| Crystal | System | Method | Remark | Ionization potential change ΔI compared with the bare slab (bulk valence band top to vacuum level, both faces averaged) [eV] |
|---|---|---|---|---|
| freestanding Hf0.5Zr0.5O2 membrane with (011) faces and 8 cation layers, derived from the polar oIII polymorph (Pca2_1) | polar axis c, Hf and Zr in alternate planes, with 1 × (O replaced by N on the positive face and H⁺ added on the negative face) per 37 Å² cell | r2SCAN+rVV10 | not checked against measurements; the bare film is only metastable; sensitive to the arrangement of H | 0.00 |
| freestanding ZrO2 membrane with (011) faces and 8 cation layers, derived from the polar oIII polymorph (Pca2_1) | polarization along c, fluorine substituted for oxygen 2:1 on both surfaces, 3 O replaced per surface per 38 Å² cell | r2SCAN+rVV10 | not checked against measurements; the bare film is only metastable | 2.97 |
| a free-standing (110) film of 10 cation layers cut from rock salt (Fm-3m) AlN | 2×2 cell, with 5 H2O taken up on each face per 46 Å² cell | one-shot HSE06 on r2SCAN+rVV10 orbitals and geometries | not checked against measurements; some molecules are loosely bound and turn easily; sensitive to the arrangement of H | -2.58 |
| freestanding HfO2 membrane with (011) faces and 6 cation layers, derived from the polar oIII polymorph (Pca2_1) | c-axis polarization, 37 Å² cell, 3 H2O added to each surface, 1 H⁺ relocated from the positively poled to the negatively poled surface | r2SCAN+rVV10 | not checked against measurements; the bare film is only metastable; some molecules are loosely bound and turn easily; sensitive to the arrangement of H | -0.08 |